DFT results

At the PBEsol on rescaled r²SCAN geometries level, the Co-Co pair (Co on Cu's site) in copper (Cu) [No. 225] (108-site supercell, 4.38 Å apart, on lattice sites 4.37 Å apart, sharing 2 host neighbours, parallel moments) (remark: the same calculation in r2SCAN missed its lab check on indium's pairs in Cu and Ag) shows a pair binding energy (positive when binding is favorable) of -0.015 eV.
According to RPBE on rescaled r²SCAN geometries, the C-H pair (C off-centre on a vacant Ni site and interstitial H) in nickel monosilicide (NiSi) [No. 62] (MnP type structure, 96-site supercell) (remark: not checked against measurements; may include binding to the vacancy beside C; the interaction reaches far, so further shells and periodic images may matter) has a binding energy (most stable structure identified, positive for attraction and negative for repulsion) of 0.988 eV.
At the r2SCAN level, the Cl-H pair (Cl on Mo's site and interstitial H) in molybdenum (Mo) [No. 229] (108-site supercell, 2.20 Å apart, sharing no host neighbours, H beside 3 Mo) (remark: not checked against measurements) shows a pair binding energy (positive when binding is favorable) of 0.663 eV.
At the PBEsol on rescaled r²SCAN geometries level, the C-N pair (interstitial C and interstitial N) in Ru [P63/mmc] (96-site supercell, 2.57 Å apart, sharing 3 host neighbours, C beside 6 Ru, N beside 6 Ru) (remark: not checked against measurements) shows a pair binding energy (positive when binding is favorable) of -0.400 eV.
According to RPBE on r²SCAN+rVV10 geometries, one V atom on a free-standing trigonal-prismatic (1H) MoS$_{2}$ monolayer with two adjacent S top-bottom pairs missing (remark: the same calculation in r2SCAN+rVV10 missed its lab check; at its deepest site the atom has taken the place of one S, which it pushed off) has an adsorption energy at the most stable site, relative to the isolated atom (positive = bound) of 4.36 eV and a most favourable site energy, adatom on the perfect sheet taken as zero of -2.35 eV.
According to r²SCAN+rVV10, one H atom on free-standing monolayer h-BN with a single N vacancy (the relaxed defect's two sides differ, and one is called the upper) (remark: barely checked against measurements) has an adsorption energy at the most favorable site (isolated-atom reference, positive if exothermic) of 4.03 eV, a relative energy at the most stable site, ½ H$_{2}$ reference of -1.70 eV and an energy of the most stable site referenced to the pristine-sheet adatom of -3.96 eV.